monoclinic C7Si5 (space group Pm, No. 6)
functional: PET-MAD-S 1.6 (machine-learned potential)
lowest optical phonon at the zone centre (negative if imaginary): 155.1 cm⁻¹

rhombohedral SrPd4O8 (space group R-3m, No. 166)
functional: MACE-MPA-0 (machine-learned potential)
lowest optical phonon at the zone centre (negative if imaginary): 75.86 cm⁻¹

orthorhombic Ba3SrGe2O8 (space group Amm2, No. 38)
functional: MACE-MPA-0 (machine-learned potential)
lowest optical phonon at the zone centre (negative if imaginary): 91.35 cm⁻¹

BaMgZn2 (space group R3m)
functional: PET-OMat-S (machine-learned potential)
lowest optical phonon at the zone centre (negative if imaginary): 49.55 cm⁻¹

C16H6F4N2O2 (space group P21/c), at 6 GPa
functional: HSE06+D3(BJ)
remark: doubtful: the cell isn't fully relaxed
lowest optical phonon at the zone centre (negative if imaginary): 60.03 cm⁻¹

tetragonal Ag2PbSiO4 (space group I-4, No. 82)
functional: MACE-MPA-0 (machine-learned potential)
lowest optical phonon at the zone centre (negative if imaginary): -41.99 cm⁻¹

TaSiP (space group P4/nmm)
functional: SevenNet-l3i5 (machine-learned potential)
lowest optical phonon at the zone centre (negative if imaginary): 99.28 cm⁻¹

orthorhombic Co3Fe3Cu2 (space group Cmmm, No. 65)
functional: PET-OMat-S (machine-learned potential)
lowest optical phonon at the zone centre (negative if imaginary): 92.79 cm⁻¹

orthorhombic FePd3Ag (space group Cmcm, No. 63)
functional: MACE-MPA-0 (machine-learned potential)
lowest optical phonon at the zone centre (negative if imaginary): 84.33 cm⁻¹

trigonal Fe3Pt2 (space group P-3m1, No. 164)
functional: EAM (force field)
lowest optical phonon at the zone centre (negative if imaginary): 106.2 cm⁻¹

rhombohedral Al6N5P (space group R3, No. 146)
functional: PET-OMAD-S (machine-learned potential)
lowest optical phonon at the zone centre (negative if imaginary): 185.2 cm⁻¹

AgLi8 (space group I4/mmm)
functional: PET-OMat-S (machine-learned potential)
lowest optical phonon at the zone centre (negative if imaginary): 120.3 cm⁻¹